Q: What does r²SCAN+rVV10 give for CaLaCuSe3 (Cmcm)?
A: The La 5d PDOS per atom integrated over occupied states is 1.9, the La 4f PDOS per atom integrated over occupied states is 0.2, the occupied La 4f band center relative to the valence band maximum is -1.39 eV, the Cu 3d PDOS per atom integrated over occupied states is 9.7, the occupied Cu 3d band center relative to the valence band maximum is -1.78 eV and the Se 4p PDOS per atom integrated over occupied states is 4.9.

Task: estimate the r2SCAN result for O8Ra6Th (Fm-3m, #225).
Answer: heat of formation -2.85 eV/atom

Task: estimate the r2SCAN result for Ca5Ni15B4 (P63/mmc).
Answer: lightness in the CIE L*a*b* color space 80, CIE a* 0.00, CIELAB b* 5 and CIE 1976 a,b chroma 5

Q: What does r2SCAN give for Ge4Pd7Y3 (C2/m, #12)?
A: The 400–700 nm absorption cross section per volume of a sphere in water in the small-particle limit is 18 μm²/μm³ and the 700–1350 nm absorption cross section per volume of a sphere in water in the small-particle limit is 6.2 μm²/μm³.

Task: estimate the r2SCAN result for AuRuScZn (Pmmm, #47).
Answer: real permittivity ε′ at 633 nm -3.4 and ε_2 at 633 nm 25

Q: What does r²SCAN+rVV10 give for BrI2K7O2 (I4/mmm, #139)?
A: The V_zz(O) is 0.21 ×10²¹ V/m², the asymmetry parameter η of the O EFG tensor is 0.00, the size of the O NMR quadrupolar coupling C_Q is 0.128 MHz, the highest ν_NQR(O) is 0.039 MHz, the V_zz(I) is -0.90 ×10²¹ V/m² and the asymmetry parameter η of the I EFG tensor is 0.00.

Task: estimate the r2SCAN result for BaCa2PdSr (P4/mmm, #123).
Answer: DOS at the Fermi level 0.66 per eV per atom

Task: estimate the r2SCAN result for LiMg4O12V3 (I-42d, #122).
Answer: average QTAIM charge of Li 0.93 e, average QTAIM charge of Mg 1.77 e, average QTAIM charge of V 2.29 e and average QTAIM charge of O -1.24 e